First-principles data

According to HSE06 on r2SCAN geometries, a Zn atom (bonded to 4 O; 2.66 Å from the defect) at an O vacancy holding one H (charge +1; as H on metal; the missing O was bonded to 3 In and 1 Zn; nearest metals In at 2.1 Å, In at 2.1 Å, In at 2.5 Å, Zn at 2.7 Å and Ga at 3.1 Å) in amorphous InGaZnO4 (cooled at 3 K/ps) (remark: such values missed their lab check; a learned potential made the glass) has an electric quadrupole interaction constant C_Q(⁶⁷Zn) of 22.0 MHz.